Computed values

According to PBEsol on r2SCAN geometries, vacancy-mediated migration of bismuth in NbN (space group P6̄m2, No. 187) (occupying the N lattice site, associated with a missing N atom) (remark: not checked against measurements; an upper bound; activation energies built on it missed their lab check) has a migration barrier within the (001) plane of 3.79 eV, an upper limit on the migration energy for diffusion in all three dimensions of 4.73 eV and an energy of the highest solute–vacancy exchange transition state above the lowest-energy solute–vacancy pair of 3.16 eV.
At the rev-vdW-DF2 level, CH₃N(CH₃)CH₂CH₂NCH₂ on Co/Si-terminated CoSi₂(110) shows a nearest surface Si distance from adsorbate C of 1.93 angstrom, a nearest surface Si distance from adsorbate N of 1.74 angstrom, a longest intra-adsorbate C-N bond length of 1.49 angstrom and an intramolecular C–C bond length of the adsorbed species of 1.52 angstrom.